DFT results

rev-vdW-DF2 predicts that Ti_4/Si(100)-p(2×2), clean, asymmetric dimers (lowest-energy isomer identified, without surface reaction) (remark: the same calculation in r2SCAN+rVV10 missed its lab check; may include a change of the surface itself; an atom lies within the surface; a much lower form may have been missed; rests on an intact structure that is metastable against reacting with the surface; the flat form isn't level) has an energy required to detach a single atom from the cluster onto the bare surface as an isolated adatom of 0.50 eV and a splitting energy into 2-atom + 2-atom adsorbed clusters of 1.91 eV.

RPBE//rev-vdW-DF2 predicts that Ru(Me-amd)(CO) adsorbed on Ru(0001) (Me-amd: N,N'-dimethylacetamidinate) (remark: the same calculation in rev-vdW-DF2 missed its lab check) has a formation energy E_f with respect to solid ruthenium and gaseous CH4, NH3, H2O and H2 of 7.18 eV.

r²SCAN on r²SCAN+rVV10 geometries predicts that intact adsorbed SiMe3(OMe) on clean α-Al2O3(0001) surface (coverage 0.73 × 10¹⁴ cm⁻²) (remark: at best metastable, as a reacted form is lower) has a vacuum level (VL) shift due to the adsorbate, referenced to the adsorbate-free surface of -0.73 eV.

ωB97M-V//PBE0-D3(BJ) gives gaseous Re(CO)5 an electronic ground-state spin multiplicity of 2.